First-principles data

crystal & space group & method & remark & B0 [GPa] \\
\hline
BaHgSe2 & Amm2 & DFT-PBEsol & - & 35 \\
TaIrRhZn & I-4m2, no. 119 & PET-OMat-S (machine-learned potential) & - & 229 \\
VGeBi & I4mm & DFT-PBEsol & - & 88 \\
AgMgRhH6 & F-43m & AM05 & - & 77 \\
Ti2Cu3Ga & P4/mmm & DFT-PBEsol & - & 133 \\
TaNiGa & I4mm & MACE-MPA-0 (machine-learned potential) & - & 188 \\
NaSbO2 & C2/c, no. 15 & MACE-MPA-0+D3(BJ) (machine-learned potential) & doubtful: it relaxed to a cell whose proportions differ from the given one's by over 8% & 50 \\
ZnLaRu2Ge2 & P4mm, no. 99 & DFT-PBEsol & - & 97 \\
Na2ScInI6 & R3, no. 146 & PET-OMat-S (machine-learned potential) & - & 13 \\
Hf2VIrO8 & Cmm2, no. 35 & DFT-r2SCAN & - & 245 \\
Ba2ZnO2ClBr & I4mm & GAM & - & 38 \\
NaBeSb & P-6m2, no. 187 & DFT-PBEsol & - & 36 \\
MgZn3Zr4Rh4 & I4mm, no. 107 & DFT-PBEsol & - & 138 \\
BaZrAs2O8 & P-3 & DFT-PBEsol & - & 29 \\
Na2TaBiO6 & Fm-3m, no. 225 & MACE-MPA-0 (machine-learned potential) & - & 138 \\
Ag2GaBO4 & I-4 & DFT-PBEsol & - & 153 \\
MgPd2Cu & Fm-3m & DFT-PBEsol & - & 142 \\
AlInGa4P4Sb2 & C2, no. 5 & B3LYP & - & 62 \\
MoNi3 & P63/mmc & DFT-PBEsol & - & 255 \\
V4AlMo3 & Fmmm, no. 69 & DFT-PBEsol & - & 219 \\
LiCdSb & P63mc, no. 186 & PET-OMat-S+D3(BJ) (machine-learned potential) & - & 42 \\
Pb4HgTeSe4 & I4/m, no. 87 & DFT-PBEsol & - & 52 \\
TiCuAl5 & P4/mmm, no. 123 & EAM (force field) & doubtful: it relaxed to a cell whose proportions differ from the given one's by over 8% & 75 \\
Al3NPAs & Imm2, no. 44 & DFT-PBEsol & - & 102 \\